First-principles data

The reaction [I]* + HfCl4 → Cl* + [I]HfCl3* at a full inhibitor layer of iodoethane (bound by EtI → C2H4* + I* + ½ H2; 2.7 per nm²), less one molecule per cell, on clean W(110) surface (1.48 nm² cell, gas at 10 Pa) was studied in transition-state theory on optB88-vdW//r²SCAN+rVV10 (remark: not checked against measurements; the product can fall back, so it assumes a further step that takes 1 s; the reference layer relaxed to a lower form; with estimated vibrations), where its log10 of net reaction events per site per second at 150 °C, disregarding competing reactions equals 3.6, its log10 of net reaction events per site per second at 250 °C, disregarding competing reactions equals 3.0 and its log10 of net reaction events per site per second at 350 °C, disregarding competing reactions equals 1.0.

the Al adatom on the Al/Rh-terminated (211) surface of CsCl-type RhAl (ideal cut) was studied in RPBE + transition-state theory with r²SCAN vibrations (remark: the same calculation in r2SCAN missed its lab check on pure metals' adatoms; this ideal face wouldn't be stable in equilibrium), where its log10 of the [01-1]-direction defect diffusion coefficient in cm²/s at 300 °C equals -12.0, its log10 of the surface mass-transport diffusivity δD (cm³/s) at 100 °C along [01-1], stoichiometric crystal equals -29.0, its log10 of the surface mass-transport diffusivity δD (cm³/s) at 300 °C along [01-1], stoichiometric crystal equals -22.4 and its log10 of the surface mass-transport diffusivity δD (cm³/s) at 400 °C along [01-1], stoichiometric crystal equals -20.6.

An H atom (neighbours Zn at 1.58 Å (which has 3 O), Ga at 1.76 Å (4 O); nearest O at 2.35 and 2.44 Å) at an O vacancy holding one H (charge -1; as H on metal; the missing O was bonded to 1 In, 1 Ga and 2 Zn; nearest metals Zn at 1.6 Å, In at 2.0 Å, In at 2.2 Å, Zn at 2.3 Å and Ga at 3.0 Å) in a-In–Ga–Zn–O with cation ratio In:Ga:Zn = 4:2:3 was studied in LAK on r²SCAN geometries (remark: such values missed their lab check, which had only other elements; a learned potential made the glass; it may ionize in a larger cell; metals trap two of the electrons, and in HSE06 such forms are almost never as stable as charge +1), where its C_Q (e²qQ/h) of ²H equals 0.091 MHz and its quadrupole asymmetry parameter η equals 0.20.

ZrO2 in the tetragonal P42/nmc structure with Ta replacing 3.12% of the cations and N replacing 1.56% of the anions (stress-free, one quasi-random Zr31TaO63N cell) was studied in r2SCAN meta-GGA (remark: not checked against measurements), where its pseudocubic short-axis length equals 5.092 Å, its second-longest pseudocubic lattice parameter equals 5.092 Å and its largest of the three pseudocubic cell lengths equals 5.231 Å.

The V_O-N_O associate in IGZO (P2/m) (Ga and Zn ordered in rows, charge +1, on the O site with 2 Ga at 1.88 to 2.15 Å and 2 Zn at 1.97 Å) was studied in r2SCAN meta-GGA (remark: such values missed their lab check, which had only other elements), where its initial-state Ga 2p BE shift vs. pristine bulk (one atom at 1.7 Å from the defect center, lower-valued of 2 distinct environments there) equals 0.40 eV, its Ga 2p BE(defective) − BE(pristine), initial state only, single atom, higher-valued of 2 kinds of site at 1.7 Å from the defect centre equals 0.61 eV, its mean initial-state Zn 2p binding energy shift of 2 atoms at 2.9 Å from the defect centre, relative to the pristine crystal equals 0.34 eV and its mean initial-state Zn 2p binding energy shift of 2 atoms at 3.0 Å from the defect centre, relative to the pristine crystal equals 1.33 eV.

an unsupported (101) nanosheet comprising 5 cationic layers of t-Hf0.5Zr0.5O2 (P42/nmc) (indexed on a 3.6 × 3.6 × 5.2 Å cell, Hf and Zr in alternate planes, with 2 H2O taken up on each face per 45 Å² cell) was studied in r²SCAN+rVV10 (remark: not checked against measurements; it may have no barrier to the lower form; sensitive to the arrangement of H; only metastable), where its average bond length in cation layer 1 from the surface with the higher vacuum level equals 2.121 Å, its average bond length in cation layer 2 from the surface with the higher vacuum level equals 2.135 Å, its average bond length in cation layer 3 from the surface with the higher vacuum level equals 2.143 Å, its average bond length in cation layer 4 from the surface with the higher vacuum level equals 2.138 Å and its average bond length in cation layer 5 from the surface with the higher vacuum level equals 2.116 Å.

the gas-phase dissociative ionization e⁻ + acac → CH3C(O)CHCO + CH3⁺ + 2 e⁻ (parent molecule: the neutral radical of the acetylacetonato ligand) was studied in r²SCAN-D4//ωB97X-D3(BJ) (remark: not checked against measurements), where its thermochemical threshold at 0 K equals 11.27 eV.

Within transition-state theory on rev-vdW-DF2//r²SCAN+rVV10, the reaction O-H* + SiH2(NEt2)2 → O-SiH2(NEt2)* + HNEt2 (SiH2(NEt2)2 = bis(diethylamino)silane) at a full inhibitor layer of (dimethylamino)trimethylsilane (bound by SiMe3(NMe2) + H* → SiC3H9* + C2H7N; 2.8 per nm²), less one molecule per cell, on amorphous SiO2 with 4.1 OH/nm² (1.45 nm² cell, gas at 10 Pa) (remark: not checked against measurements; one patch of a glass that a learned potential made; the slab has a lower form; with estimated vibrations) is found to have an Arrhenius activation energy at 250 °C, relative to the adsorbed state of 0.50 eV, a log10 of the forward rate constant from the adsorbed state (s⁻¹) at 250 °C of 6.3, a lg(k_rev/s⁻¹), T = 250 °C of 3.5 and a log10 of the reactive sticking probability at 250 °C of -7.5.

wurtzite AlN alloyed with Nd at 16.7% of the cation sites (stress-free, one quasi-random Al40Nd8N48 cell, single domain) was studied in r2SCAN meta-GGA (remark: the same calculation in r2SCAN+rVV10 missed its lab check), where its d33 equals 6.1 pm/V, its d31 equals -2.9 pm/V, its d15 equals -5.3 pm/V and its effective d33,f of a film clamped by its substrate, along c equals 4.10 pm/V.

Within PBE0-D3(BJ)//ωB97X-D3(BJ), gaseous tBu-dad (name: 1,4-di-tert-butyl-1,4-diazabutadiene) is found to have a first vertical ionization energy of 8.80 eV.

gaseous SnCl4(NMe3)⁺ (doublet, in loosely held pieces, cation of: tetrachloro(trimethylamine)tin) was studied in ωB97X-D3(BJ), where its Sn partial atomic charge (Hirshfeld) equals 0.58 e, its Hirshfeld q_min(Cl) equals -0.13 e, its most positive Cl net atomic charge by Hirshfeld partitioning equals -0.07 e, its Sn Hirshfeld spin population equals 0.00 and its per-atom Cl Hirshfeld spin population equals 0.00.

an O vacancy with added F near the interface of HfO2/SiO2 on Si0.75Ge0.25(001) strained to Si (0.1 Å into the amorphous SiO2 from interface 1, the upper (001) face of Si0.75Ge0.25 against SiO2) was studied in TASK (remark: one site in one model; one charge is only metastable; the same calculation in HSE06 missed its lab check), where its Fermi level position above the Si0.75Ge0.25 VBM where the stable charge state changes between 0 and -1 equals -0.11 eV.